Relaxed structures from a DFT study of the aqueous cleavage of the Si-O bond of Si(NH2)2(OH)-OSiH3 (a cluster model of silicon oxynitride) by F⁻ with NH4⁺; 3 further explicit waters, its parts already together

They can include metastable forms and fragments. Learned potentials proposed many of the starting structures.

The reactants' complex (1 F, 18 H, 3 N, 5 O and 2 Si atoms, singlet), relaxed in B3LYP-D4 in a continuum of water:
29
pbc="F F F"
N 0.778 0.622 1.018
Si -0.94 0.662 0.852
N -1.658 -0.593 1.788
O -1.427 0.496 -0.694
O -1.395 2.168 1.315
Si -1.677 3.696 0.771
F -0.987 -1.666 -1.951
N 1.625 -1.229 -2.034
O 1.919 -2.363 0.585
O -0.734 -2.934 0.359
O 1.945 1.559 -1.36
H 1.227 -0.297 1.015
H 1.163 1.17 1.789
H -1.353 -0.682 2.758
H -2.674 -0.685 1.749
H -1.275 -0.365 -1.197
H -0.603 4.118 -0.162
H -2.983 3.756 0.07
H -1.703 4.601 1.943
H 0.586 -1.413 -2.117
H 1.791 -0.205 -1.952
H 1.95 -1.69 -1.161
H 2.128 -1.605 -2.842
H 0.974 -2.671 0.56
H 2.444 -3.145 0.808
H -0.86 -2.565 -0.554
H -1.088 -2.215 0.938
H 1.513 1.325 -0.492
H 1.315 2.149 -1.801

The products' complex (1 F, 18 H, 3 N, 5 O and 2 Si atoms, singlet), relaxed in B3LYP-D4 in a continuum of water:
29
pbc="F F F"
N 1.338 1.452 -1.597
Si -0.574 1.433 -1.99
N -0.901 2.228 -0.476
O -0.197 2.266 -3.397
O 0.319 -1.716 1.368
Si 0.413 -3.013 0.413
F -2.251 1.385 -2.369
N -1.684 0.024 1.281
O 0.508 -1.848 4.01
O -0.443 -0.239 -2.003
O 1.923 0.342 1.012
H 1.861 0.934 -2.309
H 1.723 2.401 -1.593
H -0.895 -0.709 1.312
H -1.769 2.758 -0.415
H -0.968 2.474 -3.944
H 0.682 -4.268 1.182
H -0.851 -3.255 -0.351
H 1.505 -2.901 -0.603
H -1.897 0.348 2.23
H -0.16 2.73 0.009
H -1.39 0.842 0.687
H -2.531 -0.391 0.881
H 0.455 -1.813 3.01
H 1.305 -1.346 4.232
H 2.835 0.033 1.112
H -1.28 -0.698 -2.159
H 1.352 -0.474 1.146
H 1.571 1.022 -0.68

An intermediate (1 F, 18 H, 3 N, 5 O and 2 Si atoms, singlet), relaxed in B3LYP-D4 in a continuum of water:
29
pbc="F F F"
N -1.182 1.537 -0.02
Si 0.224 0.417 0.813
N -1.029 -0.478 1.63
O 0.705 0.029 -0.726
O 0.842 1.829 1.463
Si 2.128 2.176 2.425
F 1.437 -0.552 1.551
N 2.766 -1.666 -1.196
O -2.098 -2.354 -0.159
O -3.003 -0.257 -1.657
O -0.637 0.205 -3.121
H -1.877 0.999 -0.557
H -1.696 2.09 0.673
H -1.921 -0.026 1.828
H -0.738 -1.017 2.444
H -0.763 2.208 -0.67
H 2.023 1.504 3.745
H 3.41 1.787 1.785
H 2.131 3.644 2.639
H 3.661 -1.279 -0.886
H 2.655 -2.563 -0.715
H 2.869 -1.879 -2.192
H 1.481 -0.612 -0.839
H -1.65 -1.741 0.492
H -1.375 -2.807 -0.617
H -2.771 -1.086 -1.168
H -3.943 -0.33 -1.881
H -1.547 0.058 -2.789
H -0.101 0.165 -2.294

An intermediate (1 F, 18 H, 3 N, 5 O and 2 Si atoms, singlet), relaxed in B3LYP-D4 in a continuum of water:
29
pbc="F F F"
N -0.538 -0.517 2.433
Si -0.006 0.19 0.677
N 0.47 0.904 -1.076
O -0.483 -1.263 0.036
O -1.146 1.381 0.84
Si -2.7 1.856 0.658
F 2.331 -0.562 -2.454
N 3.611 0.871 -0.281
O -3.116 -2.016 0.413
O 1.488 0.448 1.294
O 0.384 -2.161 -2.33
H -1.517 -0.822 2.459
H -0.425 0.183 3.172
H 0.794 1.873 -0.996
H 1.211 0.373 -1.592
H -2.166 -1.796 0.275
H -3.197 1.497 -0.695
H -3.564 1.207 1.676
H -2.762 3.327 0.832
H 4.471 0.48 0.11
H -0.346 0.933 -1.695
H 3.385 0.344 -1.138
H 3.823 1.832 -0.556
H 1.192 -1.561 -2.456
H -3.105 -2.817 0.956
H -0.205 -1.549 -0.879
H 2.288 0.663 0.694
H -0.201 -1.972 -3.078
H 0.028 -1.327 2.702

An intermediate (1 F, 18 H, 3 N, 5 O and 2 Si atoms, singlet), relaxed in B3LYP-D4 in a continuum of water:
29
pbc="F F F"
N -1.989 -0.905 -0.537
Si -0.985 0.655 0.1
N 0.039 2.179 0.81
O -2.465 1.412 0.619
O -1.155 1.423 -1.441
Si -0.166 1.434 -2.736
F -0.877 -0.097 1.689
N 2.571 -0.1 1.478
O 0.722 -2.737 -0.871
O 0.492 -0.132 -0.365
O -0.056 -2.742 1.862
H -2.049 -1.645 0.168
H -2.947 -0.644 -0.781
H 0.238 2.076 1.809
H 0.939 2.312 0.341
H -2.695 1.173 1.526
H -0.799 2.295 -3.772
H 1.175 2.009 -2.442
H 0.025 0.086 -3.337
H 3.11 -0.968 1.435
H -0.489 3.048 0.701
H 3.24 0.663 1.352
H 1.223 -0.107 0.314
H 0.656 -1.745 -0.761
H 1.659 -2.911 -1.043
H 0.258 -2.875 0.942
H 2.22 -0.025 2.436
H -0.326 -1.802 1.873
H -1.571 -1.328 -1.37

An intermediate (1 F, 18 H, 3 N, 5 O and 2 Si atoms, singlet), relaxed in B3LYP-D4 in a continuum of water:
29
pbc="F F F"
N -0.678 1.081 2.609
Si -0.702 0.023 1.256
N 1.287 0.374 1.073
O -0.923 0.555 -0.314
O -2.381 -0.383 1.467
Si -3.714 -0.1 0.578
F 2.637 -0.946 -1.078
N 0.555 -2.452 -1.228
O -0.219 -1.609 1.374
O 2.978 1.212 -2.391
O 0.702 2.41 -1.525
H 2.946 1.007 -3.337
H 0.132 1.576 2.966
H 1.492 1.367 0.935
H 1.741 -0.127 0.286
H -0.272 1.174 -0.717
H -4.893 -0.586 1.346
H -3.701 -0.821 -0.724
H -3.925 1.346 0.297
H -0.116 -2.143 -1.937
H 1.787 0.09 1.92
H 0.762 -3.445 -1.371
H 0.155 -2.3 -0.278
H -0.973 -2.169 1.61
H 1.452 -1.862 -1.275
H 0.968 3.114 -0.915
H 2.87 0.33 -1.919
H 1.553 2.021 -1.858
H -1.518 1.262 3.15
